First-principles data

transition-state theory on rev-vdW-DF2//r2SCAN+rVV10 run on amorphous SiO2 with 4.1 OH per nm², bis(ethylcyclopentadienyl)ruthenium adsorbed on a full inhibitor layer of octylphosphonic acid (bound by OctPO3H2 + OH* → PC8H18O3* + H2O; 4.1 per nm²), less one molecule per cell,, 1.45 nm² cell, gas at 10 Pa (remark: not checked against measurements; one patch of a glass that a learned potential made; the reference layer relaxed to a lower form; the slab has a lower form; with estimated vibrations) finished: log10 θ_eq of the intact molecule at 250 °C, neglecting reactions = -8.5
transition-state theory on rev-vdW-DF2//r2SCAN+rVV10 run on clean (110) facet of W, ZrCl4 adsorbed on a full inhibitor layer of aniline (bound by aniline → C6H6N* + ½ H2; 2.7 per nm²), 1.48 nm² periodic slab, gas held at 10 Pa (remark: not checked against measurements; with estimated vibrations) finished: log10 θ_eq of the intact molecule at 250 °C, neglecting reactions = -8.5
transition-state theory on optB88-vdW//r2SCAN+rVV10 run on amorphous HfO2 with 6.7 OH/nm², H2O adsorbed on a full inhibitor layer of aniline (bound by aniline + OH* → C6H6N* + H2O; 4.2 per nm²), 1.19 nm² periodic slab, gas held at 10 Pa (remark: r2SCAN+rVV10 missed its lab check on layers' densities and losses; one patch of a glass that a learned potential made) finished: log10 θ_eq of the intact molecule at 250 °C, neglecting reactions = -3.4
transition-state theory on r2SCAN+rVV10 run on clean (111) facet of Cu, HfCl4 adsorbed on a full inhibitor layer of pinacolborane (bound by HBpin → BC6H12O2* + ½ H2; 2.7 per nm²), 1.48 nm² periodic slab, gas held at 10 Pa (remark: not checked against measurements; with estimated vibrations) finished: log10 θ_eq of the intact molecule at 250 °C, neglecting reactions = -10.1
transition-state theory on optB88-vdW//r2SCAN+rVV10 run on bare TiN(100), MoO2Cl2 adsorbed on a full inhibitor layer of butylsilane (bound by SiH3(nBu) → SiC4H11* + ½ H2; 5.6 per nm²), 1.78 nm² cell, gas at 10 Pa (remark: not checked against measurements; it binds more strongly between the inhibitors; with estimated vibrations) finished: log10 θ_eq of the intact molecule at 400 °C, neglecting reactions = -10.5